- CsMo3S3 (space group P63/m), Sb substituting for Mo, 1 in 12: HSE06 calculated energy gap between occupied and unoccupied states 0.583 eV, total magnetization of the cell 1 μ_B, largest single-site spin moment (m$_{max}$) 0.271 μ_B
- Cs$_3$H$_2$F (space group Immm, no. 71), Ba on the Cs site (site 2 of 2), 1 in every 27 substituted: HSE06 calculated energy gap between occupied and unoccupied states 0.000 eV
- CaAl2Te4 (space group I422), (100) surface, 12.0 Å film: mTASK EA 2.71 eV
- CsHSe (space group R3m, no. 160), Sb on the Se site, 1 in every 16 substituted: mBEEF total magnetization of the cell 1.007 μ_B
- (11$\bar{2}$0) Co$_3$PdNi$_2$ surface (space group P3m1, no. 156), 6.3 Å thick film: HSE06 E$_{vac}$ − E$_F$ 4.14 eV
- Sc$_4$Al$_4$SO$_{11}$ (space group P1, no. 1), far configuration: PBEsol E$_{int}$ of the pair (< 0 for attraction) -0.497 eV
- FeCo$_2$Ge$_2$ (space group Pmma, no. 51), Au on the Co site (11-fold site), 1 in every 12 substituted: PBEsol (remark: doubtful: it relaxed to a cell whose proportions differ from the given one's by over 8%) substitution energy E$_{sub}$ 1.72 eV
- ordered Ba$_{0.5}$Ca$_{1.5}$Ge (space group Pmc2$_1$, no. 26): HSE06 cell parameter a 4.982 Å, lattice constant b 9.161 Å, lattice parameter c 8.196 Å, mass per unit volume 3.577 g/cm^3, average nearest-neighbor distance 3.103 Å, shortest interatomic distance d$_{min}$ 2.993 Å